(101) surface of α-cristobalite SiO2 with 4.9 Q³ silanols/nm², band of the rock of CH3 bonded to C (mixed with the skeletal bend at N bonded to two C and Hf; Hf-N stretch of N bonded to two C and Hf; the 6th highest in wavenumber of 7 such; one mode per cell) at the reacting site after the step O-H* + Hf(NEt2)4 → O-Hf(NEt2)3* + HNEt2, 1.6 nm² surface cell by DFT (PBEsol) (remark: not checked against measurements; the product may have lower forms; rough, from few k-points) → integrated IR absorption intensity per cell, summed over both in-plane polarisations 15 km/mol
bare Si(001) slab with the (2×1) reconstruction, band of the rock of SiH3 bonded to C (mixed with the bend of SiH bonded to C and two Si; the higher in wavenumber of 2 such; one mode per cell) at the reacting site after the step SiH4(g) → SiH3* + H* (at the two atoms of one dimer (bare Si and bare C)), 2.4 nm² surface cell by DFT (PBEsol) (remark: not checked against measurements; another conformer than in r2SCAN+rVV10; the product may have lower forms) → integrated IR absorption intensity per cell, polarised along the surface normal 0.9 km/mol